Simulation summary

* tetragonal Ti2CN [I4_1/amd, #141], vacancy-mediated migration of nickel, alloy with ordered site occupancy, diffusing atom at a Ti lattice site, forming a pair with a missing Ti atom: r2SCAN meta-GGA (remark: not checked against measurements; activation energies built on it missed their lab check) activation energy for migration in the [010] direction 3.53 eV, upper-bound activation energy for migration in three dimensions 3.58 eV, highest saddle-point energy for solute jumps, relative to the most stable solute–vacancy pair 1.43 eV